1. SrCa2Zn2P4 [C2/m]: r2SCAN density 3.665 g cm⁻³, average nearest-neighbor distance 2.579 Å, a 15.40 Å, unit-cell edge length b 4.048 Å, unit-cell edge length c 6.724 Å, lattice parameter β (conventional cell) 114.1 degrees
2. Mo3Cu2Al [P4/mmm]: r2SCAN density 8.689 g cm⁻³, average nearest-neighbor distance 2.643 Å, a 2.643 Å, unit-cell edge length c 12.09 Å, average distance from the Mo site to its 12 nearest neighbors 2.713 Å